An N atom (in C11H24HfN3, which has no bond to the surface; bonded to 2 C and Hf; one of 2 alike) of reacted HfCp(NMe2)3 (turned into C11H24HfN3 (with H from the slab, with no bond to the surface)) on H/Ru(0001) (1 ML, fcc hollow) (surface coverage 0.99 nm⁻²) was studied in r2SCAN on r2SCAN+rVV10 geometries (remark: other products may be lower; the hole is probably overscreened in this small cell; a charge-transfer final state, so the main line may lie higher), where its final-state Bader charge of N, including the core-hole charge equals -1.19 e and its ΔN_Bader of the adsorbate (core-hole state minus ground state, overestimates charge transfer) equals 0.58.

Within r2SCAN on r2SCAN+rVV10 geometries, an N atom (in a molecule with no bond to the surface; bonded to 2 C and Zr; one of 4 alike) of intact adsorbed Zr(NEtMe)4 on amorphous SiO2 with 4.1 Si-CH3 per nm² (coverage 0.69 per nm²) (remark: one small patch, and a learned potential made the glass) is found to have a ground-state Bader charge of N of -1.31 e, a final-state Bader charge of N, including the core-hole charge of -1.21 e, a ΔN_Bader of the adsorbate (core-hole state minus ground state, overestimates charge transfer) of 0.06 and a range of initial-state N 1s core-level shifts among like atoms (max − min) of 0.37 eV.

An N atom (in H4HfN2; bonded to 2 H and Hf; accepting an H bond from N; one of 2 alike) of the adsorbed product of the step N-H* + N-Hf(NH2)3* → (N)2Hf(NH2)2* + NH3 (earlier: HfCl4 binds at N-H and loses Cl as HCl, then NH3 replaces the grafted group's Cl with NH2, releasing HCl (three times)) on AlN(10-10) with one NH2 on each surface Al atom and one H on each surface N atom (surface coverage 1.08 nm⁻²) was studied in r2SCAN on r2SCAN+rVV10 geometries (remark: the product may have lower forms), where its ground-state Bader charge of N equals -1.41 e, its final-state Bader charge of N, including the core-hole charge equals -1.29 e and its ΔN_Bader of the adsorbate (core-hole state minus ground state, overestimates charge transfer) equals 0.25.

Within r2SCAN meta-GGA, an N atom (bonded to 6 Ti at 2.09 to 2.13 Å; 3.0 Å from the defect's centre; 2.1 Å into the electrode from the electrode's outer plane against the amorphous HfO2) at O on N's site (4.2 Å into the electrode from the electrode's outer plane against the amorphous HfO2) in a stack of amorphous HfO2 and amorphous SiO2 between TiN(001) electrodes with 1.7 more O per nm² (remark: one small model of the interface) is found to have a ground-state Bader charge of N of -1.85 e.

Within r2SCAN meta-GGA, a substitutional B impurity at the Si site in β-silicon nitride (charge -1, atom: N with 1 B at 1.62 Å and 2 Si at 1.72 Å, 1.6 Å from the defect) is found to have a ground-state Bader charge of N of -2.26 e and a change in N Bader charge relative to the perfect crystal of 0.05 e.

A defect pair of a substitutional Sn impurity at the Ga site and H in an interstitial position in wurtzite gallium nitride (charge 0, atom: N with 3 Ga at 1.96 to 1.97 Å and 1 Sn at 2.11 Å, 2.1 Å from the defect) was studied in r2SCAN meta-GGA, where its ground-state Bader charge of N equals -1.60 e and its change in N Bader charge relative to the perfect crystal equals 0.01 e.

Within r2SCAN on r2SCAN+rVV10 geometries, an N atom (in C6H18N3Zr; bonded to 2 C and Zr; one of 3 alike) of the adsorbed product of the step Si-H* + Zr(NMe2)4 → Si-Zr(NMe2)3* + HNMe2 on Si(100)-(2×1):H with H–Si–Si–H dimers (surface coverage 0.85 nm⁻²) (remark: the product may have lower forms) is found to have a ground-state Bader charge of N of -1.30 e, a final-state Bader charge of N, including the core-hole charge of -1.20 e and a ΔN_Bader of the adsorbate (core-hole state minus ground state, overestimates charge transfer) of 0.21.

Within r2SCAN on r2SCAN+rVV10 geometries, an N atom (bonded to 2 C and Hf) of intact adsorbed HfCp(NMe2)3 on RuAl(110) (clean surface) (surface coverage 1.00 nm⁻²) (remark: partly dissociated, with a bond stretched by over 18%; at best metastable, as a reacted form is lower) is found to have a ground-state Bader charge of N of -1.28 e.